Simulation summary

Compound; Space group; Method; Remark; Highest optical phonon frequency at Γ [cm-1]
Ca3OSi; Pnma; r2SCAN; without LO-TO splitting; 432